Calculated properties

[r2SCAN meta-GGA] Z-phase CrTaN (#129), (100) biaxial strain, ε∥ = +1%, ε⊥ = 0: mean NN distance = 2.115 angstrom, shortest N nearest-neighbour distance = 2.094 angstrom, longest N bond length in the first coordination shell = 2.346 angstrom
[DFT (PBEsol)] hexagonal Mo3Nb2N5 (#187), using the W2Mo3N5 cell parameters: mean NN distance = 2.165 angstrom, mean distance d_avg of the 6 nearest atoms from the Nb site = 2.188 angstrom
[HSE06 hybrid DFT] tetragonal potassium hexabromotellurate (#87), using the Rb2TeBr6 cell parameters: mean NN distance = 2.881 angstrom, mean distance d_avg of the 12 nearest atoms from the K site = 3.919 angstrom
[r2SCAN meta-GGA] tetragonal niobium monoxide (#129), using the VO cell parameters: mean NN distance = 2.065 angstrom, mean distance d_avg of the 6 nearest atoms from the Nb site = 2.112 angstrom
[r2SCAN meta-GGA] tetragonal In2AuBaGe (#107), using the BaAuAl2Ge cell parameters: mean NN distance = 2.735 angstrom, mean distance d_avg of the 4 nearest atoms from the In site = 2.745 angstrom
[r2SCAN meta-GGA] orthorhombic HZO (#31), uniaxial strain ∥ [100]: +3%, transverse dimensions constant: mean NN distance = 2.128 angstrom, shortest Hf nearest-neighbour distance = 2.100 angstrom, longest Hf bond length in the first coordination shell = 2.668 angstrom
[r2SCAN meta-GGA] tetragonal AlNi7 (#139), (100) biaxial strain, ε∥ = +1.5%, ε⊥ = 0: mean NN distance = 2.470 angstrom, shortest Ni nearest-neighbour distance = 2.456 angstrom, longest Ni bond length in the first coordination shell = 2.541 angstrom
[DFT (PBEsol)] monoclinic AlIn2 (#12), using the In2Sn cell parameters: mean NN distance = 3.140 angstrom, mean distance d_avg of the 12 nearest atoms from the Al site = 3.287 angstrom
[r2SCAN meta-GGA] orthorhombic SnHfO4 (#65), (001) biaxial strain, ε∥ = -4.5%, ε⊥ = 0: mean NN distance = 1.985 angstrom, shortest Sn nearest-neighbour distance = 1.974 angstrom, longest Sn bond length in the first coordination shell = 2.035 angstrom
[HSE06 hybrid DFT] Rb2PdF3Cl (Amm2), +2.25% shear strain between [001] and [010]: mean NN distance = 2.281 angstrom, shortest Rb nearest-neighbour distance = 2.884 angstrom, longest Rb bond length in the first coordination shell = 3.005 angstrom
[HSE06 hybrid DFT] monoclinic Ga2Ag2S3Te (#5), (001) biaxial strain, ε∥ = +3%, ε⊥ = 0: mean NN distance = 2.442 angstrom, shortest Te nearest-neighbour distance = 2.624 angstrom, longest Te bond length in the first coordination shell = 2.810 angstrom
[r2SCAN meta-GGA] trigonal RhSrKF6 (#149), (11-20) biaxial strain, ε∥ = +1.5%, ε⊥ = 0: mean NN distance = 2.115 angstrom, shortest K nearest-neighbour distance = 2.529 angstrom, longest K bond length in the first coordination shell = 2.535 angstrom
[r2SCAN meta-GGA] Mo4N3 (I4/mmm), on the lattice of Nb4N3: mean NN distance = 2.175 angstrom, Mo-site bond distance averaged over the first neighbor shell = 2.206 angstrom
[r2SCAN meta-GGA] rhombohedral tantalum monoxide (#166), using the VO cell parameters: mean NN distance = 2.097 angstrom, mean distance d_avg of the 6 nearest atoms from the Ta site = 2.097 angstrom
[r2SCAN meta-GGA] tetragonal Sc2CuLiSe4 (#121), strained +5.4% in shear between [100] and [001]: mean NN distance = 2.490 angstrom, shortest Cu nearest-neighbour distance = 2.441 angstrom, longest Cu bond length in the first coordination shell = 2.456 angstrom
[r2SCAN meta-GGA] LiScSn2O6 (R3), on the lattice of LiAlSn2O6: mean NN distance = 1.979 angstrom, mean distance d_avg of the 6 nearest atoms from the Sc site = 2.080 angstrom
[r2SCAN+rVV10] rhombohedral HfSn2SiO6 (#146), (0001) biaxial strain, ε∥ = -3%, ε⊥ = 0: mean NN distance = 1.875 angstrom, shortest Sn nearest-neighbour distance = 2.109 angstrom, longest Sn bond length in the first coordination shell = 2.114 angstrom
[HSE06 hybrid DFT] RbAu3S2 (P-3m1), on the lattice of CsAu3S2: mean NN distance = 2.590 angstrom, mean distance d_avg of the 18 nearest atoms from the Rb site = 4.138 angstrom
[r2SCAN meta-GGA] rhombohedral cesium hexabromotungstate(V) (#166), (0001) biaxial strain, ε∥ = +4.5%, ε⊥ = 0: mean NN distance = 2.657 angstrom, shortest W nearest-neighbour distance = 2.497 angstrom, longest W bond length in the first coordination shell = 2.497 angstrom
[r2SCAN meta-GGA] trigonal V5Hf (#164), using the NbV5 cell parameters: mean NN distance = 2.506 angstrom, mean distance d_avg of the 8 nearest atoms from the Hf site = 2.682 angstrom
[r2SCAN meta-GGA] rhombohedral HfLu2MgO6 (#148), using the MgLa2HfO6 cell parameters: mean NN distance = 2.145 angstrom, mean distance d_avg of the 3 nearest atoms from the Lu site = 2.220 angstrom
[r2SCAN meta-GGA] orthorhombic Hg6STe5 (#21), using the Cd6STe5 cell parameters: mean NN distance = 2.727 angstrom, mean distance d_avg of the 4 nearest atoms from the Hg site = 2.793 angstrom
[r2SCAN meta-GGA] VW2 (I4/mmm), +3% shear strain between [001] and [110]: mean NN distance = 2.637 angstrom, shortest V nearest-neighbour distance = 2.637 angstrom, longest V bond length in the first coordination shell = 2.715 angstrom
[r2SCAN meta-GGA] tetragonal GaTlLi2S4 (#82), using the Li2TlGaSe4 cell parameters: mean NN distance = 2.441 angstrom, mean distance d_avg of the 4 nearest atoms from the S site = 2.550 angstrom